DFT results

compound	symmetry	functional	result	experiment
CrAg₃Te₄	Ima2	r²SCAN	theoretical density 6.541 g cm⁻³; average nearest-neighbor distance 2.701 Å; a-axis lattice constant 8.646 Å; b 8.706 Å; c lattice constant 11.95 Å	-
GaSb	P4₂/mnm	r²SCAN	theoretical density 5.206 g cm⁻³; average nearest-neighbor distance 2.644 Å; a-axis lattice constant 7.499 Å; c lattice constant 4.344 Å; ⟨dNN⟩ (Ga site, 4-fold coordination) 2.664 Å	GaSb (F-43m): density 5.6137 g/cm³ (single crystal, 298 K)
InGa₂Se₄	Pm	r2SCAN+D3(BJ)	theoretical density 5.796 g cm⁻³; average nearest-neighbor distance 2.521 Å; a-axis lattice constant 6.758 Å; b 3.778 Å; c lattice constant 12.93 Å; angle β between the conventional lattice vectors a and c 98.26 deg	-
MgLa₃Mn	Pm3̄m	r²SCAN	theoretical density 5.486 g cm⁻³; average nearest-neighbor distance 2.878 Å; a-axis lattice constant 5.315 Å; ⟨dNN⟩ (Mn site, 6-fold coordination) 2.657 Å	-